DFT results

Calculations on the ligand transfer O* + CH3COCl → O-CO(CH3)* + Cl*, which hands Cl to a top Mo atom (originally bonded to 6 O) on clean α-MoO<sub>3</sub>(010) surface (periodic surface cell, 1.29 nm² in area) with r2SCAN+rVV10 (remark: the slab may be too thin) yield a length of the new Cl-Mo bond in the product of 2.50 Å and a length of the new C-O bond in the product of 1.38 Å.